First-principles data

compound & symmetry & method & result \\
\hline
AgGa5Al6 & C2/m & r²SCAN & imaginary dielectric function ε2 (interband only) at 3 eV 7.1; imaginary dielectric function ε2 (interband only) at 5 eV 1.5 \\
Y4MgZn2Ga & R-3m & r²SCAN & imaginary dielectric function ε2 (interband only) at 0.5 eV 19; imaginary dielectric function ε2 (interband only) at 0.75 eV 9.4; imaginary dielectric function ε2 (interband only) at 1 eV 14; imaginary dielectric function ε2 (interband only) at 1.25 eV 20; imaginary dielectric function ε2 (interband only) at 1.5 eV 20; imaginary dielectric function ε2 (interband only) at 2 eV 20 \\